DFT results

Crystal & Space group & Case & Theory & Remark & Surface energy [J/m2] \\
\hline
KHg2AlS4 & I222 & (001) surface, 12.7 Å film & HSEsol+SOC & doubtful: it includes the strain energy of another functional's geometry & 0.16 \\
MgAu2Bi & P4/mmm & (110) surface, 9.7 Å film & BEEF-vdW & doubtful: it includes the strain energy of another functional's geometry & 0.57 \\
AuSn & Pnma & (100) face, thickness t = 17.3 Å & PBEsol & doubtful & 0.83 \\
Co2NiAl & I-4m2 & (100) face, thickness t = 3.6 Å & MACE-MPA-0 (machine-learned potential) & - & 2.19 \\
HfIrGe & Pnma & (100) surface, 6.5 Å film & BEEF-vdW & doubtful: it includes the strain energy of another functional's geometry & 1.98 \\
TiBi4 & C2/c & (001) face, thickness t = 6.8 Å & r2SCAN & doubtful: the cells may differ in a second way, such as a distortion that only some of them made, so their differences needn't come from the stated change & 0.19 \\
TiVO4 & Imm2 & (010) face, thickness t = 9.4 Å & PBEsol & - & 0.66 \\
Hf2ZrC2N & P3m1 & (11-20) surface, 4.9 Å film & r2SCAN+SOC & doubtful: it includes the strain energy of another functional's geometry & 3.70 \\
Ti2Co & I4/mcm & (100) face, thickness t = 5.8 Å & r2SCAN+rVV10 & - & 2.64 \\
VAu3 & P63/mmc & (10-10) surface, 9.9 Å film & LDA & not the ground state; doubtful: it includes the strain energy of another functional's geometry & 1.43 \\
CsRbBr2F2 & I4mm & (100) surface, 4.2 Å film & r2SCAN & - & 0.22 \\
La2PtAl & R3m & (11-20) face, thickness t = 11.3 Å & optPBE-vdW & doubtful: it includes the strain energy of another functional's geometry & 1.09 \\